Calculated properties

aqueous conversion of [Co(C2H3O2)2(H2O)4]⁺ (octahedral, singlet, ligand bound by 2 carboxyl O) to [Co(C2H3O2)(C2H4O2)(OH)(H2O)3]⁺ (octahedral, quintet, ligand bound by 2 carboxyl O, protonated at carboxyl O), balanced by liquid water; ligand, in any protonation state: acetate | PBE0-D3(BJ)/SMD//B3LYP-D4 with no outer waters (remark: not checked against measurements) | change in standard Gibbs free energy at 25 °C: 7.1 kJ/mol
aqueous conversion of [Cu(C2H2N3)(C2H3N3)(H2O)3]⁺ (square pyramidal, doublet, ligand bound by 2 ring N, protonated at ring N) to [Cu(C2H3N3)2(OH)(H2O)]⁺ (square planar, doublet, ligand bound by 2 ring N, protonated at ring N ×2), balanced by liquid water; ligand, in any protonation state: 1,2,4-triazole | PBE0-D3(BJ)/SMD//B3LYP-D4 with no outer waters (remark: not checked against measurements) | change in standard Gibbs free energy at 25 °C: 21.6 kJ/mol
the aqueous conversion of [Y(C2H7O7P2)(H2O)6]²⁺ (square antiprismatic, singlet, ligand bound by 2 phosphoryl O, protonated at alcohol O and phosphoryl O ×3) to [Y(C2H7O7P2)(H2O)7]²⁺ (dodecahedral, singlet, ligand bound by 1 phosphoryl O, protonated at alcohol O and phosphoryl O ×3), balanced by liquid water; ligand, in any protonation state: 1-hydroxyethane-1,1-diphosphonate | LC-ωPBE-D3(BJ)/SMD//B3LYP-D4 with no outer waters (remark: not checked against measurements) | change in standard Gibbs free energy at 25 °C: 8.8 kJ/mol
aqueous conversion of [Cr(C2H7O7P2)(H2O)5]²⁺ (octahedral, quartet, ligand bound by 1 phosphoryl O, protonated at alcohol O and phosphoryl O ×3) to [Cr(C2H7O7P2)(H2O)4]²⁺ (octahedral, quartet, ligand bound by 2 phosphoryl O, protonated at alcohol O and phosphoryl O ×3), balanced by liquid water; ligand, in any protonation state: 1-hydroxyethane-1,1-diphosphonate | r²SCAN-D4/SMD//B3LYP-D4 with no outer waters (remark: not checked against measurements) | change in standard Gibbs free energy at 25 °C: -5.5 kJ/mol
aqueous conversion of [Ru(C10H12N2O8)(OH)]²⁻ (octahedral, doublet, ligand bound by 2 amine N and 3 carboxyl O) to [Ru(C10H12N2O8)(OH)(H2O)]²⁻ (octahedral, doublet, ligand bound by 2 amine N and 2 carboxyl O), balanced by liquid water; ligand, in any protonation state: ethylenediaminetetraacetate | ωB97M-V/SMD//B3LYP-D4 with 12 explicit outer waters and a learned potential's vibrations (remark: not checked against measurements; unsure by about 10 kJ/mol) | change in standard Gibbs free energy at 25 °C: 4.0 kJ/mol
aqueous conversion of [Sc(NO3)(OH)(H2O)4]⁺ (distorted pentagonal bipyramidal, singlet, ligand bound by 2 O) to [Sc(NO3)(OH)(H2O)5]⁺ (dodecahedral, singlet, ligand bound by 2 O), balanced by liquid water; ligand, in any protonation state: nitrate | PBE0-D3(BJ)/SMD//B3LYP-D4 with no outer waters (remark: not checked against measurements) | change in standard Gibbs free energy at 25 °C: 21.5 kJ/mol
aqueous conversion of [SbBr(OH)2(H2O)] (seesaw, singlet) to [SbBr(OH)2(H2O)2] (square pyramidal, singlet), any H2O consumed or released counted as liquid water | LC-ωPBE-D3(BJ)/SMD//B3LYP-D4 with no outer waters (remark: not checked against measurements) | change in standard Gibbs free energy at 25 °C: 13.0 kJ/mol
the aqueous conversion of [Cu(C6H5N3)2(H2O)4]²⁺ (octahedral, doublet, ligand bound by 2 ring N, protonated at ring N ×2) to [Cu(C6H5N3)2(H2O)3]²⁺ (square pyramidal, doublet, ligand bound by 2 ring N, protonated at ring N ×2), balanced by liquid water; ligand, in any protonation state: benzotriazole | ωB97M-V/SMD//B3LYP-D4 with 12 explicit outer waters and a learned potential's vibrations (remark: not checked against measurements; unsure by about 10 kJ/mol) | change in standard Gibbs free energy at 25 °C: 7.0 kJ/mol